Calculated properties

monoclinic HfO2, complex formed by Zr at the Hf position and Sn at the Hf position (Zr_Hf–Sn_Hf), charge -1, spin 1/2, about C1 symmetry, nucleus: Sn with 6 O at 2.07 to 2.36 Å, part of the defect and with the most spin; r²SCAN on HSE06 geometries (remark: this charge is never the stable one); Voronoi spin population of the atom 0.392 electrons
oxygen vacancy close to the interface between SiO2 and the polar faces of 4H-SiC (model 3), 0.7 Å into the amorphous SiO2 from interface 1, the Si face, (0001), of 4H-SiC against SiO2, total charge 0, reaction: among the atoms of Si-Si + H2, a step that breaks H-H and forms Si-H and Si-H; HISS (remark: one path at one site in one model; not checked against measurements); reaction energy -2.35 eV
a-In–Ga–Zn–O with cation ratio In:Ga:Zn = 2:3:1, O atom (bonded to 3 In at 2.02 to 2.18 Å), defect-free quenched configuration #4; r²SCAN with semicore states (remark: such values missed their lab check; a learned potential made the glass); ¹⁷O C_Q 5.94 MHz
bare α-Al2O3(0001), F atom (bonded to Al of the surface) of reacted SF4 (split into F3S (on O) and F (on Al)), coverage 0.73 per nm²; HSE06 ΔSCF on r²SCAN+rVV10 geometries (remark: its lab check passed, but had no case like this; other products may be lower); binding energy E_b of the fluorine 1s level with respect to the vacuum level of the surface without adsorbates (calibrated to one measured line) 689.40 eV
wurtzite AlN (P63mc), Hf on Al's site next to Ti on Al's site, charge +1, spin 1/2, about Cs symmetry, nucleus: Al with 4 N at 1.88 to 1.93 Å, 2.99 Å from the atom with the most spin; HSE (remark: the isotropic part lacks core polarization); aluminum-27 A-tensor principal value closest to zero 21.7 MHz; ²⁷Al principal hyperfine constant A_ii (middle in magnitude) 22.5 MHz; largest-magnitude principal component of A(²⁷Al) 25.4 MHz
wurtzite ZnO(10-10) fluorinated to 11.9 F/nm², surface F atom (bonded to Zn, and to Hf of the adsorbate; 0.3 Å below the adsorbate-free surface's top heavy atom) beside intact adsorbed HfCl4, surface coverage 0.75 nm⁻²; PBEsol ΔSCF on r²SCAN+rVV10 geometries (remark: its lab check passed, but had no case like this; the surface is metastable, as it has a lower form; at best metastable, as a reacted form is lower; a bond of the surface opens); binding energy E_b of the fluorine 1s level with respect to the vacuum level of the surface without adsorbates (calibrated to one measured line) 691.87 eV
Al–N bond cleavage in Al(NH2)2(NH3)-NHAl(NH2)2(NH3) (a cluster model of AlN) by HF in aqueous solution, 3 added explicit waters, c(etchant) = 1 mol/L, via initial addition of the new group to the metal; ωB97M-V/SMD//B3LYP-D4 (remark: this method missed its lab check; the change with temperature is unreliable; the metal has fewer neighbors than in many solids, so may react far more easily than its film; the metal may hold too few waters; ωB97M-V's barriers on metals are below measured ones; forms with a further bridge, which can be much lower, were left out); free energy of activation ΔG_act (80 °C, max. rise from reactants or any prior minimum) 46.4 kJ/mol; log10 of the reaction rate per bond in 1/s from the Eyring equation at 80 °C with 1 M etchant 6.0
hexagonal La2O3, vanadium at the La position, net spin moment: 2 μB for charge 0, 3 μB for charge -1; HSE06 + one-dimensional multiphonon theory (remark: one vibration describes it poorly; from an extrapolated curve; other routes probably dominate; such values missed their lab check badly, and real capture can be far faster); electron trapping cross-section at 300 K, direct multiphonon mechanism, trap charge 0 before capture 1.8e-18 cm²; electron trapping cross-section at 150 K, direct multiphonon mechanism, trap charge 0 before capture 7.8e-19 cm²; electron trapping cross-section at 450 K, direct multiphonon mechanism, trap charge 0 before capture 2.9e-18 cm²; nonradiative electron capture coefficient at 300 K, direct multiphonon emission, for a center initially in charge state 0 2e-11 cm³/s; E_a of the electron capture cross section around 300 K, defect initially in charge state 0 0.04 eV